formula	space group	theory	result
InGaSe2	I222	SCAN	calculated lowest direct bandgap 0.245 eV
rhombohedral K$_4$CuAs$_2$	R$\bar{3}$m, no. 166	LAK	N(E) within ~0.2 eV of E$_F$ 0.377 states/eV per atom; spin polarization near the Fermi level -96.24 %; maximum local spin moment 0.190 μ_B